Crystal, Space group, Case, Functional, Remark, Result, expt.
C12H8AgN5S3, C2, -, HSE06+D3(BJ), doubtful, theoretical lowest direct bandgap 0.955 eV, -
trigonal Cd6SeTe5, #156, -, PBEsol, -, theoretical E_gap 0.40 eV, -
MnPtZn2, P4/mmm, at 2.5 GPa, HSE06, -, density of electronic states g(E) within roughly 0.2 eV on either side of the Fermi level 0.338 states/eV per atom; spin polarisation in the vicinity of the Fermi level -15.91 %; largest local spin magnetic moment μ_spin 4.329 Bohr magnetons, -
cubic CaSnF6, #225, -, HSE06+BSE, -, E_B of the lowest-lying direct exciton 3.363 eV; lowest optically allowed excitonic transition energy 5.343 eV; n(589 nm) with excitonic effects 1.424, -
orthorhombic Sb4N6Se, #58, -, TASK, -, electron band mass 0.42 m_e, -
tetragonal Co2WGe2, #139, -, r2SCAN, -, density of electronic states g(E) within roughly 0.2 eV on either side of the Fermi level 0.786 states/eV per atom, -
AgGaTe2, I-42d, at 1 GPa, HSE06, -, a-axis length 6.330 Å; c 12.05 Å; calculated density 5.951 g/cm3; average nearest-neighbour interatomic distance 2.663 Å; shortest Ag nearest-neighbour distance 2.774 Å; longest Ag bond length in the first coordination shell 2.774 Å, "AgGaTe2 (chalcopyrite, I-42d) at ambient pressure: a = 6.301, c = 11.96 Å (298 K), density 6.05 g/cm³ (X-ray)"
tetragonal MnCu5As, #123, pressurized to 10 GPa, PET-OMat-S (machine-learned potential), -, atomic volume 12.9 Å³ per atom, -
orthorhombic Fe2CoNiGe8, #71, +1.6% (010) biaxial strain, r2SCAN, -, total magnetic moment per atom 0.13 μB/atom, -
hexagonal ZrCu2Sb, #194, -, HSE06, -, theoretical E_gap 0.00 eV, -
ScNiZnAl, F-43m, -, HSE06, -, elastic tensor component C44 67.39 GPa; Poisson's ratio (Hill) 0.310; v_L (polycrystal) 5.702 km/s; polycrystalline transverse sound velocity 2.991 km/s; Debye temperature from elastic constants 405.4 K, -
Pb2CdS3, I4/mmm, +0.5% biaxial strain in the (110) plane, LDA, -, atomic volume 23.3 Å³ per atom, -
orthorhombic BaSr3O3, #44, -1% (001) biaxial strain, PBE0, -, theoretical lowest direct bandgap 1.269 eV, -
NaVS2, R3m, +2% uniaxial strain along [11-20], LDA, not the ground state, theoretical E_gap 0.00 eV, -
rhombohedral Co3Ni, #166, +1.5% (0001) biaxial strain, PBEsol, -, ε_⊥ (normal to the (0001) plane) -0.843 %, -
tetragonal HfO2 (hafnium(IV) oxide), #141, cell parameters taken from AmO2, SCAN+rVV10, -, theoretical E_gap 4.30 eV, HfO2 (phase not stated): band gap 6.0 eV (gate oxide)
orthorhombic SnGeSi8, #44, +2% strain applied along the [001] axis, HSE06, -, theoretical lowest direct bandgap 0.923 eV; strain energy 3.285 meV per atom; σ_uniaxial (tensile > 0) 2.485 GPa, -
orthorhombic Mg2MnSe3, #44, 120° spin spiral, PBEsol, -, theoretical E_gap 1.86 eV, -
CrIr2Ge, Fm-3m, -, r2SCAN, -, frequency of the lowest Γ-point optical mode (negative values denote imaginary frequencies) 107.4 cm-1, -
rhombohedral Pb7S5Se2, #166, pressurized to 6 GPa, HSE06, -, theoretical lowest direct bandgap 0.433 eV, -
trigonal Ga6As5Sb, #156, -, GFN1-xTB (tight binding), -, bulk modulus 56 GPa, -
Zr2TiTe6, C2/m, -, r²SCAN+D3(BJ), -, density of electronic states g(E) within roughly 0.2 eV on either side of the Fermi level 0.299 states/eV per atom, -
rhombohedral V5Ga2C3, #166, -, PET-OMat-S (machine-learned potential), without LO-TO splitting, highest-frequency Γ mode without LO–TO splitting 684 cm-1, -
monoclinic NbSI2, #5, -, PET-OMAD-S+D3(BJ) (machine-learned potential), doubtful: it relaxed to a cell whose proportions differ from the given one's by over 8%, frequency of the lowest Γ-point optical mode (negative values denote imaginary frequencies) 56.31 cm-1, -